cluster of 4 W atoms on the bare (010) surface of α-MoO₃, putative global minimum, unreacted with the surface / r²SCAN+rVV10 (remark: this method missed its lab check; an atom lies within the surface; includes a change of depth between the clusters; a larger cell may hold a lower, longer shape; rests on an intact structure that is metastable against reacting with the surface) / energy cost of dividing into two surface-bound clusters with 2 and 2 atoms 0.08 eV